Calculated properties

- RbAlO2 (Fd-3m): G0W0 from r2SCAN (with r2SCAN's spin-orbit coupling added) calculated minimum direct band gap (G0W0+SOC) 6.57 eV, lowest direct bandgap relative to the fundamental bandgap (one-shot GW with spin-orbit interaction) 0.00 eV
- intermetallic Zr6ZnPb2 (P-62m, No. 189): r²SCAN ΔHf -0.30 eV atom⁻¹
- Y2W2O7 (I41/a): r2SCAN+U maximum atomic magnetic moment μ_max 0.96 Bohr magnetons, μ0M 0.34 T, energy by which FM order is favored over the best competing order 1 meV per magnetic atom
- AgMg2F5 (silver magnesium fluoride) (Cmcm, No. 63): r²SCAN ΔHf -3.06 eV atom⁻¹
- Sc3Se2S2 (R-3m, No. 166): r²SCAN ΔHf -2.00 eV atom⁻¹
- gamma-S3O9, (031) surface plane: r2SCAN+rVV10 surface energy σ 0.14 J/m²
- Ca2AlO3Br (P4/nmm, No. 129), gap: HSE06: the Bethe-Salpeter equation (on r2SCAN's bands, from HSE06's gap) E_opt (lowest bright exciton, band gap from HSE06) 5.66 eV
- anti-Ruddlesden–Popper Ca4Bi2O: strained cells' levels (r2SCAN, without spin-orbit coupling) DP constant for holes 2.8 eV
- NaInSe2 (R-3m): r2SCAN+rVV10 maximum eigenvalue of the hole effective-mass tensor 4.02 m_0, energy separation to the next band at the valence band maximum 0.67 eV, minimum splitting between the top two valence bands near the VBM 0.00 eV, energy separation between the VBM and the opposite-spin valence band edge 0.00 eV
- intermetallic BaLaPb6 (P4/mmm, No. 123): r²SCAN ΔHf -0.51 eV atom⁻¹
- intermetallic AuPb2Sn (I-42m, No. 121), (112) surface plane: r2SCAN+rVV10 surface energy σ 0.59 J/m²
- RbCuBr2 (rubidium copper bromide) (Cmcm, No. 63), (132) surface plane: r2SCAN+rVV10 surface energy σ 0.23 J/m²